Calculated properties

With r2SCAN+rVV10, we obtain for a film of BaF2 (111) on SiO2 (110) (I-42d) a shortest interatomic distance across the interface of 1.62 Å. With r2SCAN+rVV10, we obtain for P4/mmm MnIr(110) on R-3c Al2O3(11-23) a shortest interatomic distance across the interface of 2.02 Å and an interface dipole barrier of 1.26 eV. With r2SCAN+rVV10, we obtain for P63/mmc Ti(10-10) on F-43m BAs(110), fit 3 a shortest interatomic distance across the interface of 2.13 Å and an interface dipole barrier of -0.574 eV. Calculations on a film of Tb (0001) on AlN (0001)A with r2SCAN+rVV10 yield a shortest interatomic distance across the interface of 2.27 Å and an interface dipole barrier of 0.283 eV. With r2SCAN+rVV10, we obtain for a film of Ni3C (01-12) on InF3 (0001) a shortest interatomic distance across the interface of 1.92 Å and an interface dipole barrier of -1.27 eV. With r2SCAN+rVV10, we obtain for a film of cubic CdS (110) on Ge (100), lattice match 2 a shortest interatomic distance across the interface of 2.29 Å and an interface dipole barrier of 0.155 eV. With r2SCAN+rVV10, we obtain for a film of monoclinic MoTe2 (001) on Na2Te (110) a shortest interatomic distance across the interface of 3.38 Å and an interface dipole barrier of 0.336 eV. Calculations on I4/mmm In(001) on P-31m CaSb2O6(10-12) with r2SCAN+rVV10 yield a shortest interatomic distance across the interface of 2.10 Å and an interface dipole barrier of -0.374 eV.